Within PET-OMat-S (machine-learned potential), IrPd (R-3m) is found to have an atomic volume of 14.8 Å³/atom.
A 2D form of TaWSe4 (C2/m) (number of layers: 1) was studied in PBE+D3(BJ), where its mean NN distance equals 2.557 Å, its vertical distance between the top and bottom atoms equals 3.409 Å, its lattice parameter along the a axis equals 3.369 Å and its b equals 5.841 Å.
Within DFT-PBEsol, In2AuSb3 (Imm2) is found to have a lattice parameter along the a axis of 4.619 Å, a b of 14.02 Å, a c-axis lattice parameter of 6.016 Å, a density ρ of 6.750 g/cm³, a mean NN distance of 2.709 Å and a shortest interatomic distance of 2.642 Å.
Within DFT-PBEsol, a neutral In vacancy in TaInSe2 (P3m1) (36-atom cell) is found to have a density of states within about 0.4 eV of the Fermi energy of 0.437 states/eV per atom.